Calculated properties

## beta-Si3N4, Ge–vacancy defect pair (Ge_Si–V_N), charge 0, spin 1/2, on the N site with 3 Si at a mean 1.73 Å, about Cs symmetry, nucleus: N with 3 Si at 1.74 to 1.75 Å, 1.74 Å from the atom with the most spin
HSE06 results
principal ¹⁴N hyperfine value (smallest in size): 11.7 MHz
principal ¹⁴N hyperfine value (middle in size): 11.9 MHz
principal ¹⁴N hyperfine value (largest in size): 15.4 MHz
core-polarization part of the isotropic ¹⁴N hyperfine coupling: -0.82 MHz

## α-GaN, B–N defect pair (B_Ga–N_i), charge +1, spin 1, about Cs symmetry, nucleus: N with 1 N at 1.27 Å, 1 B at 1.61 Å and 1 Ga at 2.12 Å, part of the defect and with the most spin
HSE06 results
principal ¹⁴N hyperfine value (smallest in size): -5.98 MHz
principal ¹⁴N hyperfine value (middle in size): 14.1 MHz
principal ¹⁴N hyperfine value (largest in size): 45.6 MHz
core-polarization part of the isotropic ¹⁴N hyperfine coupling: -23.0 MHz